Computed values

When CoLiP2O7 (P1) is calculated with r2SCAN+U shifted to the HSE06 gap, the n (λ = 589 nm, E at 49° to a) is 1.88, the real part of the refractive index at 589 nm with the electric field 31° off the b axis is 1.92 and the n (λ = 589 nm, E at 43° to a) is 2.01.
We ran r2SCAN+rVV10 shifted to the HSE06 gap on C3H10Cu2N14 (P-1) and found that its n (λ = 589 nm, E at 48° to a) is 1.67, its principal refractive index at 589 nm (axis inclined 19° to c) is 2.09 and its n (λ = 589 nm, E at 42° to a) is 2.19.
When NpLi2Cs2Se4 (C2/m) is calculated with r2SCAN+rVV10 shifted to the HSE06 gap, the principal refractive index at 589 nm (axis inclined 5° to c) is 2.29, the n (E ∥ b, λ = 589 nm) is 2.45 and the refractive index at 589 nm nearly parallel to a* is 2.51.
We ran r2SCAN shifted to the HSE06 gap on NpCu2CeO2S2 (P4mm) and found that its ordinary refractive index at 589 nm is 2.77 and its c-axis refractive index at 589 nm is 2.60.